tetragonal AgCuGeHgSe₄ in I4̄, Ga incorporated on the Hg sublattice (Ga_Hg), sublattice concentration 1/4; DFT (PBEsol); calculated highest occupied to lowest unoccupied eigenvalue gap: 0.000 eV
orthorhombic BiInMg₂(001) surface in Pmmn, t_film = 10.5 Å; SOGGA; E_surf: 0.47 J/m^2
orthorhombic Ge₂La₅Te in Fmmm, Bi incorporated on the Ge sublattice (Bi_Ge) (site 2 of 2), sublattice concentration 1/8; r²SCAN+D3(BJ)-ATM (remark: doubtful: it includes the strain energy of another functional's geometry); substitution energy E_sub: 0.09 eV
tetragonal Au₃MgZr₂(110) surface in P4/mmm, t_film = 8.7 Å; r²SCAN+D3(BJ); calculated bandgap: 0.00 eV
tetragonal Ru₃Si₂V in P4/mmm, neutral antisite Ru on the vanadium sublattice (Ru_V), 24-atom simulation cell; r²SCAN+rVV10; density of states within about 0.4 eV of the Fermi energy: 0.336 states/eV per atom; spin polarisation near the Fermi level: 13.82 %; total spin magnetic moment of the cell: 1.491 μ_B; maximum local spin moment: 0.845 μ_B
tetragonal Ru₃Si₂W in P4/mmm, Ge incorporated on the Si sublattice (Ge_Si), x_Ge = 5.56%; EV93 (remark: doubtful); density of states within about 0.4 eV of the Fermi energy: 0.428 states/eV per atom
fluorite CaF₂, Nb incorporated on the Ca sublattice (Nb_Ca), sublattice concentration 1/8; r²SCAN+rVV10 (remark: doubtful: the run may have ended in a false, metastable or unconverged electronic or spin state); substitution energy E_sub: 7.24 eV
orthorhombic AuCoNa₂O₄(010) surface in Amm2, t_film = 3.6 Å; DFT (r2SCAN) (remark: not the ground state); magnetization M: 0.25 μB per atom
monoclinic Mg₃S₅SeZn₃(010) surface in Cm, t_film = 17.7 Å; MS2 (remark: doubtful: it includes the strain energy of another functional's geometry); E_surf: 0.58 J/m^2
AgCuIn2Bi2 in F222; HSEsol; calculated bandgap: 0.00 eV
AlGa3Te3Se in Cm; OFR2; calculated bandgap: 0.70 eV
orthorhombic SiTi₂Zn₅(100) surface in Pbam, t_film = 8.2 Å; hybrid DFT (HSE06); work function Φ: 3.44 eV